Computed values

LDA gives BaCaScNbO6 (F-43m) an orientationally averaged electronic relative permittivity ε_r,∞ of 5.226, a long-wavelength index of refraction (isotropic average) of 2.286 and a birefringence n_∥ − n_⊥ relative to the optic axis of 0.000.
LDA predicts that PtSSn (Pca2_1, orthorhombic) (remark: doubtful: it includes the strain energy of another functional's geometry) has an E_f of -0.70 eV/atom.
HSE06 predicts that TlCu2NbS4 (Ama2) has a ρ_calc of 4.550 g/cm^3, a mean distance to the closest neighbouring atom of 2.404 angstrom, a cell length a of 7.571 angstrom, a length of lattice vector b of 19.04 angstrom, a c-axis lattice parameter of 5.596 angstrom and a mean interatomic distance between thallium and its 19 nearest neighbouring atoms of 4.032 angstrom.
r2SCAN gives CdHgMg2S2Se2 (Pmm2, orthorhombic) (+1.5% biaxial strain in the (010) plane) a calculated band gap of 1.58 eV.
HSE06 predicts that NaO6ScTi2 (R3, rhombohedral) has a calculated band gap of 4.89 eV.
optB88-vdW predicts that InO3Y (Pnma, orthorhombic) (+1.6% biaxial strain in the (010) plane) has a calculated direct band gap of 2.769 eV.
HSE06+BSE predicts that NS (P2_1/c, monoclinic) (at 3 GPa) (remark: doubtful: a label or description may not fit the structure that was computed) has a ground-state direct-exciton binding energy of 0.769 eV.
WC gives HfWGe2Si2 (P4mm) a DOS near E_F (about ±0.2 eV) of 0.290 states/eV per atom.